Computed values

Task: estimate the DFT (r2SCAN) result for TaNbGe (Fmmm, #69).
Answer: atomic volume 16.9 Å³ per atom

Q: What does DFT (r2SCAN) give for La8RhZn2 (C2/m)?
A: The imaginary part of the dielectric constant due to interband transitions at 0.5 eV is 75, the imaginary part of the dielectric constant due to interband transitions at 0.75 eV is 63, the imaginary part of the dielectric constant due to interband transitions at 1 eV is 52, the imaginary part of the dielectric constant due to interband transitions at 1.25 eV is 43, the imaginary part of the dielectric constant due to interband transitions at 1.5 eV is 36 and the imaginary part of the dielectric constant due to interband transitions at 2 eV is 23.

Q: What does DFT (r2SCAN) give for Cu$_{5}$Au$_{7}$Sn (Imm2, #44)?
A: The volume-normalised absorption cross-section of a small spherical particle in water over 400–700 nm is 19 μm²/μm³ and the volume-normalised absorption cross-section of a small spherical particle in water over 700–1350 nm is 2.7 μm²/μm³.

Task: estimate the r²SCAN+rVV10 result for Sr$_{11}$Cd$_{6}$Sb$_{12}$ (C2/m, #12).
Answer: elastic tensor component C$_{46}$ 1.8 GPa

Task: estimate the r²SCAN+U+rVV10 result for Cs$_{2}$RbMn$_{2}$Cl$_{7}$ (I4/mmm, #139).
Answer: distance to the convex hull 6 meV/atom and crystal density 3.41 g/cm³

Q: What does r²SCAN+rVV10 give for C12H16N2O4 (P-1)?
A: The electron band mass is 19.00 m0.

Q: What does DFT (r2SCAN) give for strontium feldspar (SrAl$_{2}$Si$_{2}$O$_{8}$)?
A: The electron band mass is 0.48 m0.

Q: What does DFT (r2SCAN) give for Zr$_{3}$Ti$_{3}$SiAs$_{2}$ (P$\bar{6}$2m, #189)?
A: The unscreened plasma frequency is 1.83 eV, the Fermi velocity v$_{F}$ (rms) is 2.69 ×10⁵ m/s, the ρ·λ is 41.8 ×10⁻¹⁶ Ω m², the lowest plasma frequency ω$_{p}$ is 1.79 eV, the maximum plasma frequency is 1.85 eV and the ρ × λ (best axis) is 40.6 ×10⁻¹⁶ Ω m².

Task: estimate the DFT (r2SCAN) result for Sr2MgZn3Si4 (P-4m2).
Answer: unscreened Drude plasma energy 4.62 eV, minimum principal-axis bare plasma energy ħω_p,min 1.54 eV, lowest plasmon excitation energy 13.57 eV, solar absorptance α$_{s}$ (opaque) 48 %, visible light transmittance of a 10 nm film 25 % and spectral width of the hyperbolic regime 0.43 eV

Q: What does DFT (r2SCAN) give for the Mössbauer signal from 99Ru nuclei in Ti$_{2}$Ru$_{5}$AlB$_{2}$ (P4/mbm, #127)?
A: The average isomer shift relative to Ru metal is -0.17 mm/s.

Task: estimate the r²SCAN+rVV10 result for C$_{15}$H$_{13}$NO$_{3}$ (P$\bar{1}$, #2).
Answer: formation energy -0.18 eV atom⁻¹

Task: estimate the DFT (r2SCAN) result for ThCoGa$_{4}$ (Cmcm, #63).
Answer: average Bader charge of Th 1.62 e, average Bader charge of Co -0.71 e and average Bader charge of Ga -0.23 e